Computed values

O-covered Ir(111) (0.25 ML, fcc sites, 2×2), C atom (bonded to H, 2 C and Ru; one of 9 alike) of intact adsorbed RuCp2, surface coverage 0.98 nm⁻² / PBEsol ΔSCF on r²SCAN+rVV10 geometries (remark: not checked against measurements; partly dissociated, with a bond stretched by over 18%; the hole is probably overscreened in this small cell) / C 1s XPS chemical shift vs. C bonded to H, 2 C and Ru in RuCp2 vapor with the work function of the adsorbate-free surface added: 0.73 eV
gas-phase reaction Zr(iBu)(NMe2)3 → Zr(NMe2)3 + iBu / PBE0-D3(BJ) (remark: not checked against measurements) / reaction enthalpy for bond cleavage at 298 K: 280.9 kJ mol⁻¹ / reaction entropy at 298 K and 1 bar: 194 J/(mol K)
charge-compensated Gd-doped tetragonal ZrO2 (P42/nmc) with Gd on 6.25% of cation sites and vacancies on 1.56% of O sites, εxx = εyy = +3% referred to the polar phase's (001) plane, this phase's own lowest-energy orientation, one SQS realization, Zr30Gd2O63 / DFT-PBEsol (remark: the same calculation in r2SCAN+rVV10 missed its lab check; the tetragonal cell is distorted, and is tetragonal only on average) / energy relative to the polar o-phase (Pca2_1) film: -16.6 meV per formula unit
bare TiN(100) versus hydroxylated monoclinic ZrO2(-111), with 4.5 bridging OH per nm², initial uptake of tetrakis(dimethylamido)zirconium after the inhibitor (dimethylamino)trimethylsilane (100 Pa; a full layer wherever it stays), 10 Pa precursor partial pressure / transition-state theory on rev-vdW-DF2//r²SCAN+rVV10 (no better than guessing on published processes) (remark: this method missed its lab check on sticking probabilities; first steps on ideal surfaces, not a film's selectivity; this approach missed its lab check on selectivity) / lg of the uptake rate on TiN(100) relative to that on ZrO2, at 150 °C: 50.3
slab model of the tetragonal HfO2 (110) surface (P42/nmc, free-standing, 2 cation layers), orientation given in the axes of a 3.6 × 3.6 × 5.2 Å cell, both faces clean, constrained to its original symmetry / HSE06 on r²SCAN+rVV10 geometries (remark: not checked against measurements; keeps its phase only while its symmetry is held; the k-mesh can miss a band edge) / IP (average of both sides): 6.85 eV / average electron affinity (EA) of the top and bottom surfaces: 3.68 eV / calculated band gap Eg (counting any surface states): 3.17 eV
the reaction CH3CH(CH3)NC(CH3)NC(CH3)CH3* → CH3CH(CH3)NC(CH3)NC(CH2)CH3* + H* on Al/Ni-terminated NiAl(110) / optB88-vdW//rev-vdW-DF2 (remark: the same calculation in rev-vdW-DF2 missed its lab check) / activation energy (Ea) relative to the adsorbed reactant state: 0.86 eV / transition-state level on the energy profile, with the gas-phase reactant as zero: -0.88 eV
clean InAs(110) surface, etch step HBr(g) → Br (on 1 In) + H (on 1 As) (HBr splitting its H-Br bond, starting over In and As), 1.57 nm² slab cell / r²SCAN+rVV10 (remark: not checked against measurements) / E_ads of the reactant prior to reaction (more negative = stronger binding): -0.39 eV / ΔE_rxn (separated reactants → product): -1.43 eV
gaseous MnS⁺, cation of: manganese monosulfide / ωB97M-V//ωB97X-D3(BJ) (remark: spin-contaminated) / spin multiplicity of the lowest electronic state: 5
wz-GaN with a cation-site Y concentration of 33.3%, (0001) thin film, in-plane biaxial strain -1%, one Ga32Y16N48 quasirandom supercell, homogeneous ferroelectric switching along the path through the planar h-BN-like configuration / r²SCAN+rVV10 / saddle-point volume per cation site: 26.17 Å^3 / transition-state c/a ratio: 1.588 / calculated band gap Eg (at the transition state): 1.88 eV
the aqueous cleavage of the Si-N bond of Si(NH2)2(OH)-N(SiH3)2 (a cluster model of silicon nitride) by acid hydrolysis with H3O⁺, 3 further explicit waters, etchant at 1 mol/L, associative path / LC-ωPBE-D3(BJ)/SMD//B3LYP-D4 (remark: this method missed its lab check) / Gibbs free energy of the third intermediate (adduct) relative to the separated reactants at 25 °C: -36.9 kJ mol⁻¹ / free energy of TS4 (3 hydrogen transfers) relative to the isolated reactants at 25 °C: 2.4 kJ mol⁻¹ / ΔG(separated reactants → adduct Int4) at 25 °C: -47.4 kJ mol⁻¹ / Gibbs free energy of the fifth transition state (Si–N bond cleavage) relative to the separated reactants at 25 °C: -33.1 kJ mol⁻¹ / G(product complex) − G(separated reactants) at 25 °C: -94.6 kJ mol⁻¹
ZrSi2 (Cmcm), Zr self-interstitial (Zr_i) / RPBE (remark: not checked against measurements) / effective defect formation energy in the stoichiometric compound at 300 °C: 5.80 eV / binding energy Eb for Zr on Si's site and Si interstitial (positive means attraction): 0.61 eV
clean TiN(100) surface, reaction MoOF4 → MoOF3* + F* at a full inhibitor layer of butanethiol (bound by BuSH → C4H9S* + ½ H2; 5.6 per nm²), less one molecule per cell,, 1.78 nm² supercell, gas pressure 10 Pa / transition-state theory on r²SCAN+rVV10 (remark: not checked against measurements; from a constrained structure, not a true saddle; the adsorbed precursor is ionized, so this holds only at about one per cell; the inhibitors move aside, over an unknown barrier; the product can fall back, so it assumes a further step that takes 1 s; the reference layer relaxed to a lower form; the top may be a constrained point on the way into the layer; with estimated vibrations) / log10(r_net / s⁻¹) per site at 250 °C, competing reactions neglected: 4.2 / log10(r_net / s⁻¹) per site at 400 °C, competing reactions neglected: 2.8 / log10(r_net / s⁻¹) per site at 550 °C, competing reactions neglected: -0.3